{"compound": "GaInO4Zn", "space_group": "P2/m", "system": "N–vacancy complex (NO–VZn), Ga and Zn ordered in rows, charge -2, spin 1/2, on the O site with 2 Ga and 2 Zn at a mean 2.03 Å, about Cs symmetry, nucleus: Ga with 4 O at 1.89 to 2.05 Å and 1 N at 1.90 Å, 1.9 Å from the atom with the most spin, mean of 2 alike", "method": "HSE06", "remark": "the isotropic part lacks core polarization", "smallest-magnitude principal value of the ⁶⁹Ga hyperfine tensor [MHz]": -134, "gallium-69 hyperfine parameter along the principal axis of second-strongest coupling [MHz]": -138, "gallium-69 hyperfine parameter along the principal axis of strongest coupling [MHz]": -140}
{"compound": "zinc-blende GaAs", "space_group": "F-43m", "system": "O on As's site, charge 0, spin 1/2, about C3v symmetry, nucleus: Ga with 4 As at 2.45 to 2.46 Å, 4.05 Å from the atom with the most spin, mean of 3 alike", "method": "HSE06", "remark": "this charge is never the stable one; the isotropic part lacks core polarization", "smallest-magnitude principal value of the ⁶⁹Ga hyperfine tensor [MHz]": 118, "gallium-69 hyperfine parameter along the principal axis of second-strongest coupling [MHz]": 120, "gallium-69 hyperfine parameter along the principal axis of strongest coupling [MHz]": 136}
{"compound": "beta-Ga2O3", "space_group": "C2/m", "system": "N on O's site next to a vacancy of Ga, charge -1, spin 1/2, on the Ga site with 4 O at a mean 1.84 Å and the O site with 3 Ga at a mean 1.87 Å, about C1 symmetry, nucleus: Ga with 6 O at 1.89 to 2.14 Å, 4.28 Å from the atom with the most spin", "method": "HSE06", "remark": "this charge is never the stable one; the isotropic part lacks core polarization", "smallest-magnitude principal value of the ⁶⁹Ga hyperfine tensor [MHz]": 6.24, "gallium-69 hyperfine parameter along the principal axis of second-strongest coupling [MHz]": 6.49, "gallium-69 hyperfine parameter along the principal axis of strongest coupling [MHz]": 9.50}
{"compound": "hexagonal GaN", "system": "Ni interstitial (Ni_i), charge +2, spin 1, about C3v symmetry, nucleus: Ga with 4 N at 1.94 to 1.99 Å, 3.79 Å from the atom with the most spin, mean of 3 alike", "method": "HSE06", "remark": "the isotropic part lacks core polarization", "smallest-magnitude principal value of the ⁶⁹Ga hyperfine tensor [MHz]": 0.90, "gallium-69 hyperfine parameter along the principal axis of second-strongest coupling [MHz]": -0.94, "gallium-69 hyperfine parameter along the principal axis of strongest coupling [MHz]": -1.40}
{"compound": "cubic GaP", "system": "P self-interstitial (P_i), charge 0, spin 1/2, about Cs symmetry, nucleus: Ga with 4 P at 2.36 to 2.37 Å, 5.42 Å from the atom with the most spin, mean of 2 alike", "method": "HSE06", "remark": "the isotropic part lacks core polarization", "smallest-magnitude principal value of the ⁶⁹Ga hyperfine tensor [MHz]": 20.6, "gallium-69 hyperfine parameter along the principal axis of second-strongest coupling [MHz]": 20.8, "gallium-69 hyperfine parameter along the principal axis of strongest coupling [MHz]": 29.6}
{"compound": "α-quartz O2Si", "space_group": "P3221", "system": "Ga-on-Si substitution (GaSi), charge +1, spin 1, about C1 symmetry, nucleus: Ga with 4 O at 1.74 to 1.93 Å, part of the defect, 1.89 Å from the atom with the most spin", "method": "HSE06", "remark": "HSE06, which gave the structure, may spread the hole too far; the isotropic part lacks core polarization", "smallest-magnitude principal value of the ⁶⁹Ga hyperfine tensor [MHz]": -73.6, "gallium-69 hyperfine parameter along the principal axis of second-strongest coupling [MHz]": -76.6, "gallium-69 hyperfine parameter along the principal axis of strongest coupling [MHz]": -78.3}